When Ag₄Sn₂S₂Te₃Se (P1) is calculated with r2SCAN, the volume is 29 Å³/atom.
We ran PBEsol on Ga₂SnS (I4̄2d) and found that its bulk modulus is 51 GPa.